Simulation summary

Task: estimate the PBEsol result for the intermetallic CaAu3Sn3(010) surface [P21/m] (film thickness 4.7 Å) (remark: doubtful).
Answer: density of states within about 0.2 eV of the Fermi level 0.305 states/eV per atom

Q: What does HSE06+D3(BJ) give for a sheet of tantalum molybdenum telluride (TaMoTe4) [Pmn21] (2-layer slab)?
A: The density of states within about 0.2 eV of the Fermi level is 0.338 states/eV per atom.

Task: estimate the WC result for a (100)-oriented surface of calcium ruthenium cobalt silicide (CaRuCoSi2) [I-4m2] (film thickness 6.0 Å).
Answer: density of states within about 0.2 eV of the Fermi level 0.775 states/eV per atom

Task: estimate the HISS result for the intermetallic Nb5Ru(110) surface [P4/mmm] (film thickness 9.1 Å).
Answer: density of states within about 0.2 eV of the Fermi level 0.842 states/eV per atom

Q: What does r2SCAN give for the (110) surface of HfTa5Mo4 [P4/mmm] (9.1 Å film)?
A: The density of states within about 0.2 eV of the Fermi level is 0.769 states/eV per atom.

Task: estimate the SG4 result for intermetallic MgIn2 [P-62m] (remark: doubtful).
Answer: density of states within about 0.2 eV of the Fermi level 0.478 states/eV per atom

Q: What does optB88-vdW give for a (001)-oriented surface of palladium nickel boride (PdNi2B) [Cmcm] (film thickness 13.3 Å)?
A: The density of states within about 0.2 eV of the Fermi level is 0.621 states/eV per atom.

Q: What does PBEsol give for the intermetallic Ti4Rh5Al(101) surface [P4/mmm] (film thickness 5.7 Å)?
A: The density of states within about 0.2 eV of the Fermi level is 0.954 states/eV per atom.

Task: estimate the r2SCAN result for a (100) film of AuCu2In4 (about 11 Å thick (on the ordered crystal's own axes), with Sn for the outermost In).
Answer: density of states within about 0.2 eV of the Fermi level 0.385 states/eV per atom

Q: What does r2SCAN-L give for intermetallic Sc2RuCo [P4/mmm]?
A: The density of states within about 0.2 eV of the Fermi level is 0.534 states/eV per atom.

Task: estimate the HSE06 result for the (11-20) surface of Mn2AuN [R-3m] (4.3 Å film).
Answer: density of states within about 0.2 eV of the Fermi level 0.277 states/eV per atom, spin polarisation near the Fermi level 31.51 % and largest spin moment on one atom 3.658 μB

Q: What does PBEsol give for a (110)-oriented surface of nickel silicide (Ni4Si) [I4/m] (film thickness 3.8 Å) (remark: doubtful: the average over energy may be far from the value at the Fermi level itself, and can even change the other way)?
A: The density of states within about 0.2 eV of the Fermi level is 1.972 states/eV per atom.

Q: What does PBEsol give for a (110) film of intermetallic Hf2Au3 (slab thickness of about 7 Å)?
A: The density of states within about 0.2 eV of the Fermi level is 0.882 states/eV per atom.

Q: What does HSE12 give for the intermetallic Pt2Cu(001) surface [I4/mmm] (film thickness 22.3 Å)?
A: The density of states within about 0.2 eV of the Fermi level is 0.559 states/eV per atom.

Q: What does r2SCAN+D3(BJ)-ATM give for a (110)-oriented surface of calcium lanthanum germanide (Ca3LaGe2) [Pmc21] (film thickness 8.5 Å)?
A: The density of states within about 0.2 eV of the Fermi level is 0.406 states/eV per atom.

Task: estimate the v2-sregTM result for the GeS5Sc5(100) surface [C2/m] (film thickness 11.0 Å).
Answer: density of states within about 0.2 eV of the Fermi level 0.415 states/eV per atom

Task: estimate the HISS result for a (11-20)-oriented surface of barium palladium gallium arsenide (Ba2Pd6GaAs) [R-3m] (film thickness 9.9 Å).
Answer: density of states within about 0.2 eV of the Fermi level 0.240 states/eV per atom

Task: estimate the r2SCAN result for Mg2Ru2Sn [P4/mbm].
Answer: density of states within about 0.2 eV of the Fermi level 0.834 states/eV per atom

Q: What does r2SCAN give for intermetallic LaRhGa [P-62m]?
A: The density of states within about 0.2 eV of the Fermi level is 0.802 states/eV per atom.

Q: What does HSE06 give for a (001) film of intermetallic CoNi2Al2 (film thickness ~7 Å, plane indexed on the ordered lattice, Ag replacing the outermost Ni atoms)?
A: The density of states within about 0.2 eV of the Fermi level is 0.224 states/eV per atom, the spin polarisation near the Fermi level is 15.65 % and the largest spin moment on one atom is 0.779 μB.

Task: estimate the WC result for the (110) surface of Sc5PdGa4 [P4/mmm] (9.4 Å film).
Answer: density of states within about 0.2 eV of the Fermi level 0.821 states/eV per atom

Q: What does HSE03 give for Ni4AgAl5 [P4/mmm]?
A: The density of states within about 0.2 eV of the Fermi level is 0.292 states/eV per atom.

Q: What does PBEsol give for the intermetallic VPd2Au(11-20) surface [R3m] (film thickness 5.5 Å)?
A: The density of states within about 0.2 eV of the Fermi level is 0.849 states/eV per atom, the spin polarisation near the Fermi level is -2.87 % and the largest spin moment on one atom is 0.542 μB.

Task: estimate the PBEsol+SOC result for Ru3Co [P63/mmc].
Answer: density of states within about 0.2 eV of the Fermi level 0.933 states/eV per atom

Task: estimate the r2SCAN+rVV10 result for a (010)-oriented surface of cobalt rhodium arsenide (CoRhAs2) [P21/m] (film thickness 3.5 Å) (remark: doubtful).
Answer: density of states within about 0.2 eV of the Fermi level 0.607 states/eV per atom

Task: estimate the HSE06 result for the intermetallic CrAl8(001) surface [I4/mmm] (film thickness 3.9 Å) (remark: doubtful).
Answer: density of states within about 0.2 eV of the Fermi level 0.483 states/eV per atom and spin polarisation near the Fermi level -11.06 %

Q: What does r2SCAN+SOC give for the intermetallic AgCu2Zn3(110) surface [P4/mmm] (film thickness 6.0 Å) (remark: doubtful)?
A: The density of states within about 0.2 eV of the Fermi level is 0.312 states/eV per atom.

Task: estimate the PBEsol result for the intermetallic TiMo(010) surface [Pmmn] (film thickness 8.9 Å).
Answer: density of states within about 0.2 eV of the Fermi level 1.198 states/eV per atom

Task: estimate the r2SCAN result for a (001) film of indium selenide (In2Se) (ca. 9 Å thick, outermost indium exchanged for lithium).
Answer: density of states within about 0.2 eV of the Fermi level 0.110 states/eV per atom

Task: estimate the PBEsol result for a (111)-oriented surface of zirconium indium nitride (Zr6In2N) [Fm-3m] (film thickness 15.4 Å).
Answer: density of states within about 0.2 eV of the Fermi level 1.255 states/eV per atom

Task: estimate the HSE12s result for intermetallic CaCuBi [P4/nmm].
Answer: density of states within about 0.2 eV of the Fermi level 0.054 states/eV per atom

Task: estimate the PBEsol result for the intermetallic LaNiGa(11-20) surface [P63/mmc] (film thickness 6.4 Å).
Answer: density of states within about 0.2 eV of the Fermi level 0.990 states/eV per atom